| Compound | System | Functional | Result |
|---|---|---|---|
| W(110) (clean surface) | reaction Hf(NMe2)4 → C8H23HfN4* + H* (by C-H scission; Hf(NMe2)4 = tetrakis(dimethylamido)hafnium) at a full inhibitor layer of 1,2-ethanedithiol (bound by ethanedithiol → C2H4* + 2 S* + H2; 2.0 per nm²), less one molecule per cell,, slab cell with a surface area of 1.48 nm² | r²SCAN+rVV10 | reacting C-H distance at the transition state 1.54 Å; reacting H-W distance at the transition state 2.00 Å; reacting C-W distance at the transition state 3.42 Å |
| Ru(0001) (clean surface) | reaction Ru(EtCp)2 → C14H17Ru* + H* (by C-H scission; Ru(EtCp)2 = bis(ethylcyclopentadienyl)ruthenium) at a full inhibitor layer of aniline (bound by aniline → C6H6N* + ½ H2; 1.9 per nm²), less one molecule per cell,, slab cell with a surface area of 1.57 nm² | r²SCAN+rVV10 | reacting C-H distance at the transition state 1.45 Å; reacting H-Ru distance at the transition state 1.69 Å; reacting C-Ru distance at the transition state 2.11 Å |